| crystal | symmetry | case | theory | maximum atomic displacement in the host lattice [Å] |
|---|---|---|---|---|
| cubic SSe3Zn4 | P-43m | neutral Zn interstitial (Zn_i), 32-atom supercell | r²SCAN | 0.120 |
| monoclinic Ge3Si4Sn3 | Cm | neutral Ge vacancy (V_Ge) (next to 1 Ge and 3 Si), 30-atom supercell | r²SCAN | 2.204 |